Calculated properties

SrAlInS4 (strontium aluminum indium sulfide) (space group Ama2) was studied in PW91, where its calculated E_gap equals 2.70 eV.
Within DFT (PBE), the L12 PdFe3 (111) surface (space group Pm-3m) (6.5 Å thin film) is found to have a mean nearest-neighbour distance of 2.595 Å, an extent of the slab's atomic coordinates along the surface normal of 4.391 Å and a minimum distance between any two atoms of 2.579 Å.
the wurtzite GaAs (11-20) surface (space group P6_3mc) (10.0 Å thin film) was studied in DFT (PBEsol), where its VBM depth below vacuum equals 5.13 eV. Measurements on GaAs (F-43m) find an ionisation energy of 5.56 eV.
A Cd dopant on a Ga site in GaTlSeTe (space group P-6m2) (on 1 of 8 sublattice sites) was studied in revPBE+D3(BJ) (remark: doubtful), where its total magnetic moment per cell equals 0.000 μB and its maximum local spin moment equals 0.000 μB.
Within DFT (r2SCAN), ZrVP (zirconium vanadium phosphide) (space group Pnma) is found to have an electronic DOS in a window of about ±0.4 eV centered on the Fermi energy of 0.449 states/eV per atom.
Within DFT (PBEsol), a Se dopant on an As site in LaAsTe (space group Pnma) (x_Se = 25%) is found to have a unit-cell parameter a of 7.745 Å, a unit cell dimension b of 4.252 Å, a lattice parameter c of 10.13 Å, a mean distance between the dopant and its 2 nearest neighbours of 2.542 Å and a relative change in volume per atom of 1.258 %.
A neutral In-on-P antisite (site 3 of 3) in In6NP5 (space group P2) (simulation box of 24 atoms) was studied in DFT (PBE), where its average outward movement of the atoms coordinating the defect site equals 0.132 Å and its largest host-atom relaxation distance equals 0.184 Å.
Within DFT (PBEsol), ordered Mg0.25Zn0.75F2 (space group Immm) is found to have a volume per atom of 11.5 Å3/atom.
the intermetallic CrAu4 (110) surface (space group I4/m) (4.6 Å thin film) was studied in PW91, where its total magnetic moment per atom equals 0.82 μB/atom.
β-Pd3Mg was studied in DFT (PBEsol), where its unit-cell parameter a equals 3.910 Å.
the ordered CdS0.5Se0.5 (11-20) surface (space group P3m1) (8.6 Å thin film) was studied in revPBE+D3(BJ), where its VBM depth below vacuum equals 5.89 eV.
A neutral vacancy on the O sublattice (site 5 of 5) in HfWO5 (hafnium tungsten oxide) (space group Pm) (simulation box of 28 atoms) was studied in DFT (PBEsol) (remark: doubtful: the average over energy may be far from the value at the Fermi level itself, and can even change the other way), where its electronic DOS in a window of about ±0.4 eV centered on the Fermi energy equals 0.132 states/eV per atom.
Within DFT (PBE), a Ti dopant on a Nb site (site 1 of 2) in TaNbO5 (tantalum niobium oxide) (space group Pmm2) (on 1 of 4 sublattice sites) is found to have a calculated largest gap near EF of 1.798 eV and a calculated HOMO-LUMO energy gap ΔEHL of 0.000 eV.
Within PET-OMAD-S (machine-learned potential), Ga4P3N (space group Cm) is found to have a formation energy per atom of -0.21 eV atom⁻¹.
Within DFT (PBE), the (110) surface of zinc-blende BP (space group F-43m) (6.4 Å film) is found to have an electron affinity χ of 5.13 eV.
Within DFT (PBEsol), Cd2ZnF2Br4 (space group I4/mmm) is found to have a me* of 0.26 m₀.